amorphous InGaZnO₄ generated with a cooling rate of 3 K/ps, O atom (bonded to 1 In, 1 Ga and 1 Zn at 1.83 to 2.06 Å), quenched sample no. 3, free of defects by r2SCAN with semicore states (remark: such values missed their lab check; a learned potential made the glass) => nuclear quadrupole coupling constant C_Q of ¹⁷O 4.83 MHz